Simulation summary

Calculations on the reaction OH* + MeSO3H → O3SMe* + H2O (surface group's replacement) on hydroxylated h-La2O3(0001) with 10.0 OH/nm² (1.20 nm² cell) with r2SCAN+rVV10 (remark: the product isn't quite the equation's) yield a new La-O bond length in the product of 2.67 Å.